DFT results

With r2SCAN, we obtain for KNa₂GaO₃ (Pnma, No. 62) a quadrupole coupling size (Na) of 2.82 MHz, a highest NQR line (Na) of 1.43 MHz, a field gradient Vzz (Ga) of -8.53 ×10²¹ V/m², a field gradient's asymmetry (Ga) of 0.22, a quadrupole coupling size (Ga) of 35.3 MHz and a highest NQR line (Ga) of 17.8 MHz. With r2SCAN, we obtain for Mg₂Zn₂Ga₇ (C2/m, No. 12) a states at the Fermi level of 0.30 per eV per atom. With r2SCAN, we obtain for Fr₂RbInF₆ (Fm3̄m, No. 225) a bulk over shear modulus of 2.34, a longitudinal sound speed of 3.06 km/s, a transverse sound speed of 1.60 km/s, a mean sound speed of 1.79 km/s, a Debye temperature of 191 K and a minimum lattice thermal conductivity of 0.45 W/(m K). With r2SCAN, we obtain for Sc4GaC2Bi (P-6m2) a states at Fermi level with spin-orbit coupling of 0.27 per eV per atom. Calculations on Tl2PbRuF8 (P2/m) with r2SCAN yield a calculated least direct gap of 0.88 eV and a calculated band gap with spin-orbit coupling of 0.82 eV. Calculations on RbBa₂Cl₅ (Immm, No. 71) with r2SCAN+rVV10 yield a mean electron effective mass of 0.79 electron masses. With r2SCAN+U, we obtain for Na₄UMo₄O₁₆ (I4₁/a, No. 88) an other spins edge below the valence band top of 1.92 eV and an other spins edge above the conduction band bottom of 0.69 eV. Calculations on Mg₅Rh₆Te (Cmmm, No. 65) with r2SCAN yield a formation energy of -0.56 eV per atom.